Calculations on HfNb2MoC4 (space group C2/m) (+1.5% uniaxial strain along [001]) with DFT-PBEsol yield a cell volume per atom of 11.1 Å^3/atom.